DFT results

crystal & space group & case & theory & calculated band gap [eV] \\
\hline
PdAg intermetallic & P-6m2 & (11-20) surface, d_slab = 8.4 Å & optB88-vdW & 0.0 \\
potassium copper chloride KCuCl2 & - & (11-20)-oriented film, thickness t ≈ 10 Å (ordered-cell indices), Rb substitution at the outermost K sites & DFT (LDA) & 2.9 \\